{"compound": "monoclinic Al1 As2 In4 N3", "space_group": "Cm, no. 8", "method": "r²SCAN", "shortest Al–neighbor distance in the first coordination shell [Å]": 1.875, "first-shell Al bond distance (max.) [Å]": 2.039}
{"compound": "In3AlSb4", "space_group": "P2/m", "method": "GGA-PBEsol", "shortest Al–neighbor distance in the first coordination shell [Å]": 2.848, "first-shell Al bond distance (max.) [Å]": 2.872}